First-principles data

In2SeS (Pmn21), (100) slab, thickness t = 4.0 Å | DFT-PBEsol | E_surf 0.2 J m-2
ScBC (P63/mmc), (11-20) slab, thickness t = 7.3 Å | DFT (LDA) (remark: doubtful: it includes the strain energy of another functional's geometry) | E_surf 3.0 J m-2